DFT results

Q: What does DFT-r2SCAN give for an O atom (bonded to 1 In, 1 Ga and 1 Zn at 1.81 to 2.08 Å) in amorphous InGaZnO4 of low density (5.24 g/cm³) (defect-free, quenched sample 4) (remark: such values missed their lab check; a learned potential made the glass)?
A: The NQCC C_Q for ¹⁷O is 6.24 MHz and the EFG asymmetry parameter η is 0.40.